According to DFT-HSE06, the neutral Vac_{Ru} defect (next to 3 Pd, 2 Pt, 3 Ru and 5 Si) in Pd2PtRu3Si3 (space group Pm) (36-atom supercell) has a DOS within ~0.4 eV of E_F of 0.426 states/eV per atom.